{"formula": "LaAuS2", "sg": "R-3m", "xc": "HSE06", "remark": "doubtful: it includes the strain energy of another functional's geometry", "E_form [eV per atom]": -1.52}
{"formula": "NbNiSi", "sg": "Imma", "xc": "BEEF-vdW", "E_form [eV per atom]": -0.64}
{"formula": "ordered CdS0.2Se0.8", "sg": "R3m", "xc": "PBEsol", "E_form [eV per atom]": -0.58}
{"formula": "Na2BiInTe4", "sg": "P2/m", "xc": "MACE-MPA-0 (machine-learned potential)", "E_form [eV per atom]": -0.56}